Computed values

formula; symmetry; system; functional; remark; result
monoclinic (P21/c) Hf0.5Zr0.5O2 with Ce on 12.5% of the cation sites; -; clamped to the polar phase's (111) plane at +2% biaxial strain, in its own lowest orientation, one quasi-random Hf14Zr14Ce4O64 cell; DFT (LDA); not checked against measurements; "mean static relative permittivity at constant strain 21.8; static ε^S33 in the film frame, long axis at ~55° and twofold axis at ~55° to the film normal, normal within the obtuse monoclinic angle 22.5; mean optical dielectric constant 5.64; lowest eigenvalue of the clamped static dielectric tensor 19.3; intermediate principal component of the static permittivity tensor (clamped) 22.4; greatest principal value of the static relative permittivity tensor at zero strain change 23.8"
IrAl; Pm-3m; Al vacancy; r2SCAN + defect scattering theory; "not checked against measurements; may not be converged with the cell's size; spin-orbit coupling would change it"; dρ_0/dc (c → 0) 7.14 μΩ cm per at.%